r²SCAN+rVV10 run on AuAg(11-20) surface [P-6m2], 5.7 Å thick film finished: work function = 4.59 eV